Calculated properties

TlYTe2 (space group R-3m) | PET-OMAD-S (machine-learned potential) | elastic constant C44 27.87 GPa | Poisson's ratio (Hill average) 0.259 | longitudinal speed of sound in a polycrystal 3.000 km/s | transverse speed of sound in a polycrystal 1.710 km/s | elastic Debye temperature 176.6 K